Formula & Space group & System & Theory & Remark & Result \\
\hline
zinc indium aluminum oxide (Zn$_{4}$InAlO$_{7}$) & P6$_{3}$/mmc, no. 194 & - & LDA & - & calculated E$_{g}$ (direct) 1.411 eV \\
Nb-Co compound NbCo$_{3}$ & Fm$\bar{3}$m, no. 225 & cell parameters taken from NbCu$_{3}$ & PBEsol+SOC & - & mean density of states in a window of roughly ±0.2 eV centred on E$_{F}$ 2.466 states/eV per atom; largest on-site spin moment 1.639 μB; maximum on-site orbital magnetic moment (absolute value) 0.177 μB \\
Hf-Mn-Rh-Fe compound HfMnRhFe & P$\bar{4}$2m, no. 111 & - & r²SCAN & doubtful: it includes the strain energy of another functional's geometry & total-energy difference E − E(ordered F$\bar{4}$3m) 15.59 meV atom⁻¹ \\
Zn$_{2}$InPN$_{4}$ & I$\bar{4}$, no. 82 & - & PBEsol & - & single-crystal elastic constant C33 254.8 GPa; single-crystal elastic constant C44 116.1 GPa; Poisson's ratio from the Hill-averaged bulk and shear moduli 0.293; polycrystalline longitudinal elastic wave velocity v$_{l}$ 6.918 km s⁻¹; polycrystalline transverse sound velocity 3.742 km s⁻¹; Debye temperature from elastic constants 551.0 K \\